compound  space group  case  method  remark  result
4H-SiC  P6₃mc  O-Ti pair (OC–TiSi), 4H polytype, charge -1, spin 1/2, on the hexagonal site of C and the quasi-cubic site of Si, about Cs symmetry, nucleus: O with 2 Si at 1.68 Å and 1 Ti at 2.04 Å, part of the defect, 2.04 Å from the atom with the most spin  PBEsol on HSE06 geometries  -  isotropic hyperfine interaction with the oxygen-17 nucleus 4.82 MHz; anisotropic ¹⁷O hyperfine coupling constant b (A∥ = a + 2b) 0.42 MHz; site spin magnetisation (Voronoi-cell integration) 0.006 electrons
In2O3 (Ia-3) with Ce on 6.25% of the In sites (1.9×10²¹ cm⁻³)  -  periodic array of neutral dopants, site beside 6 O, at the undoped r2SCAN lattice, site symmetry 2  r2SCAN  not checked against measurements; another form is close in energy, and other methods may prefer it  average linear lattice expansion if the cell were free to relax 0.712 %; linear lattice dilation per unit dopant density 3.73 Å^3; calculated ΔEg from dopant-induced strain only -0.121 eV
zinc-blende SiGe  F-43m  vacancy of Ge next to a vacancy of Ge, an ordered alloy, net spin 1 μB at charge -1 and 0 μB at charge -2  r2SCAN  the same atoms are lower as another defect  mass-weighted lattice relaxation ΔQ between the -1 and -2 charge states 2.41 amu^½ Å; maximum displacement of any atom between the q = -1 and q = -2 geometries 0.23 Å
ordered In₀.₅Al₀.₅P  P-4m2  substitutional Co impurity at the Al site (CoAl)  r2SCAN  -  net atomic charge of Co from Bader analysis, defect charge state +1 0.45 e; net atomic charge of Co from Bader analysis, defect charge state -1 0.66 e; net atomic charge of Co from Bader analysis, defect charge state -2 0.44 e
subsurface interstitial N under the Ru(10-11) surface  -  the most weakly bound atom of an adsorbed layer of 10.6 N atoms/nm² (7 per cell), with the others left on the surface, most stable site 2.15 to 4.3 Å deep  rev-vdW-DF2  -  largest N-induced displacement of a host atom (all N atoms in the cell combined) 0.31 Å; energy cost of the host-lattice distortion caused by all N atoms in the cell together 2.18 eV
polar orthorhombic (Pca21) HfO2 with La on 12.5% of the cation sites and compensating vacancies on 3.12% of the O sites  -  (111) film at 0% biaxial strain, one quasi-random Hf28La4O62 cell, lowest unconstrained path found for polarization reversal in 32 formula units  r2SCAN+rVV10  -  saddle-point volume per cation site 34.93 Å^3; calculated band gap Eg (at the transition state) 4.21 eV
4H-SiC:S (P63mc, 1.56% of Si sites, [S] = 7.6×10²⁰ cm⁻³)  -  neutral dopants in a periodic cell, on a hexagonal site adjacent to 4 C, pure-host r2SCAN lattice, site symmetry m, spin-orbit coupling excluded  TASK on r2SCAN geometries  not checked against measurements; another form is close in energy, and other methods may prefer it  energy of the lowest split conduction-band-edge level in the doped crystal relative to the undoped edge -0.169 eV; spectral weight carried by the lowest level arising from the conduction-band-edge splitting 14 %; ΔE of the second-lowest split CBM level (doped minus undoped) -0.028 eV; spectral weight of the second-lowest level of the split conduction band edge 31 %; energy shift upon doping of the third-lowest level of the split conduction band minimum 0.025 eV; w3 of the split conduction band minimum 20 %
gas-phase dissociative electron attachment e⁻ + La(NH2)(NEtMe)2 → La(NEtMe)2 + NH2⁻  -  -  PBE0-D3(BJ)//ωB97X-D3(BJ)  not checked against measurements  reaction threshold energy from thermochemistry at 0 K 3.35 eV
Ir(111) (clean surface)  -  ordered monolayer of the thiol C11H24OS (R-SH → RS* + ½ H2, R = 11-hydroxyundecyl)  rev-vdW-DF2  not checked against measurements; a thicker slab probably binds a little more strongly; a small difference, which magnifies errors  differential reaction energy per molecule from 3.93 to 4.49 molecules/nm² (negative = favorable) -2.5 eV; differential reaction energy per molecule from 4.49 to 5.24 molecules/nm² (negative = favorable) -1.1 eV
molybdenum silicide (Mo₃Si)  Pm-3n  V_Si–B complex, 12-fold Mo-coordinated B, relative to the defect-free host, chemical potentials of α-rhombohedral B and pure Si  PBEsol on rescaled r2SCAN geometries  not checked against measurements  solution energy without ZPE correction 1.97 eV
protolytic elimination of HF from WO(OH)₂F₂ + H₂O to form WO(OH)₃F in the gas phase  -  -  PBE0-D3(BJ)//ωB97X-D3(BJ)  the same calculation in ωB97M-V missed its lab check on transition metals' reaction enthalpies  reaction enthalpy ΔHr (298 K) 26.6 kJ/mol
β-Ga₂O₃ (010) surface without adsorbates  -  C atom (in C2H6Al; bonded to 3 H and Al, and to Ga of the surface) of reacted AlMe3 (split into C2H6Al (on Ga and O) and CH3 (on Ga)), at a coverage of 0.73/nm²  r2SCAN ΔSCF on r2SCAN+rVV10 geometries  not checked against measurements; the surface is metastable, as it has a lower form; other products may be lower  C 1s photoelectron binding-energy shift ΔEb, taking C bonded to 3 H and Al in gaseous (CH3)3Al as zero 1.19 eV; C 1s BE shift (initial-state only, vs. C bound to 3 H and Al in Me3Al gas) 2.64 eV; final-state (screening) contribution to the C 1s core-level shift relative to C bonded to 3 H and Al in gaseous AlMe3 -1.45 eV